ZnO by r²SCAN → isotropic average of the lattice thermal conductivity tensor at 300 K 49.17 W/m-K, κL perpendicular to c at 300 K 46.70 W/m-K, c-axis phonon thermal conductivity κph at T = 300 K 54.11 W/m-K, lattice thermal conductivity (κxx + κyy + κzz)/3 at 300 K with one isotope per element 54.67 W/m-K [measured: thermal conductivity = 0.6 W/(cm K), thermal conductivity = 60 W/(m K) (wurtzite, in the basal plane), thermal conductivity = 54 W/(m K) (single crystal, along c, 300 K)]